DFT results

Ir(111) with a quarter monolayer of O adsorbed at fcc hollows in a (2×2) pattern, C atom (in C3CoNO4; bonded to O and Co) of reacted Co(CO)3(NO) (split into C2CoNO3 (on Ir) and CO (on Ir and O)), surface concentration Γ = 0.98 nm⁻² by r²SCAN+rVV10 (remark: other products may be lower) => bond length d(C-O) 1.13 Å, bond length d(C-Co) 1.77 Å, height z (z = 0 at the top heavy atom of the adsorbate-free surface) 3.0 Å
O-precovered Ru(0001) (0.25 ML, hcp sites, 2×2), C atom (bonded to O and 2 C; one of 2 alike) of intact adsorbed 2,2,6,6-tetramethyl-3,5-heptanedione (enol), surface concentration Γ = 0.57 nm⁻² by r²SCAN+rVV10 => bond length d(C-O) 1.27 Å, length of the shortest carbon–carbon bond 1.42 Å, maximum bond distance r_max(C–C) 1.52 Å, height z (z = 0 at the top heavy atom of the adsorbate-free surface) 2.3 Å
beta-Ga2O3 (space group C2/m), C–Zn complex (CO–ZnGa), charge state 0, 3-fold coordinated O site and 4-fold coordinated Ga site, C1 symmetry by HSE06 at r²SCAN's lattice => C-O bond distance at the defect site 1.452 Å